First-principles data

N on O's site in a stack of amorphous Al2O3 between Ru(0001) electrodes, in a-Al2O3, 5.6 Å from the outermost atomic plane of the electrode at interface 1, coordinated by 3 Al, 10.5×10¹³ cm⁻²
functional: r²SCAN
remark: one site in one model
charge state at the electrode Fermi level: -1 e
defect-induced gain in Bader electrons of the electrode: -0.33
Bader charge of the N atom: -2.46 e
N–Al bond length, the shortest bond of the N atom: 1.890 angstrom